{"formula": "a free-standing (101) film of 8 cation layers cut from polar orthorhombic (Pca21) Hf0.5Zr0.5O2", "case": "polar axis c, Hf and Zr in alternate planes, with 3 × (O replaced by NH) on each face per 37 Å² cell", "xc": "r²SCAN+rVV10", "remark": "not checked against measurements; it may have no barrier to the lower form; sensitive to the arrangement of H; only metastable; the k-mesh can miss a band edge", "IE (positive polar face) [eV]": 3.69, "calculated energy band gap (counting any surface states) [eV]": 2.53}